DFT results

When Ga substituting for Ge in BaRh3Ge2 (Imma) (1 in 12) is calculated with optPBE-vdW, the DOS within ~0.4 eV of EF is 0.426 states/eV per atom.
When Zr3IrN (Cmcm) is calculated with MS0, the DOS within ~0.4 eV of EF is 0.566 states/eV per atom.
When a P_Si center (site 5 of 6) in C1 Si3 (P-1) (1 out of 24) is calculated with PBEsol, the DOS within ~0.4 eV of EF is 0.173 states/eV per atom.
When a N_C center (site 1 of 2) in C3 Ga1 Ta4 (P6₃/mmc) (dopant: N, 16.7%) is calculated with optB86b-vdW, the DOS within ~0.4 eV of EF is 0.318 states/eV per atom.
We ran HSE12s on a Ga_Al center (site 1 of 3) in Al5 Ti1 (C2/m) (1 out of 30) and found that its DOS within ~0.4 eV of EF is 0.481 states/eV per atom.
We ran WC on Ag2 Au1 Pt1 (R-3m) (remark: doubtful) and found that its DOS within ~0.4 eV of EF is 0.382 states/eV per atom.
We ran MS-PBEl on AuGa2Se4 (P-42m) and found that its DOS within ~0.4 eV of EF is 0.445 states/eV per atom.
When Nb3 Si6 Ta5 (Amm2) is calculated with optB88-vdW, the DOS within ~0.4 eV of EF is 0.530 states/eV per atom.
We ran LDA on Ir7 Ru9 (P3m1) and found that its DOS within ~0.4 eV of EF is 0.926 states/eV per atom.
We ran r2SCAN+D3(BJ)-ATM on a 2D form of Se6 V1 Zr2 and found that its DOS within ~0.4 eV of EF is 0.325 states/eV per atom, its spin polarization near EF is 78.07 % and its largest local magnetic moment (spin contribution) is 1.318 Bohr magnetons.
We ran HSE06 on Ru substituting for Al (site 1 of 3) in TiAl2 (Cmmm) (12.5% Ru) and found that its DOS within ~0.4 eV of EF is 0.506 states/eV per atom.
When a W_Ti center in Co1 Ir1 Sc1 Ti1 (F-43m) (1 out of 8) is calculated with PBEsol, the DOS within ~0.4 eV of EF is 0.739 states/eV per atom, the spin polarization near EF is 13.57 %, the net spin magnetic moment per cell is 8.91 Bohr magnetons and the largest local magnetic moment (spin contribution) is 1.128 Bohr magnetons.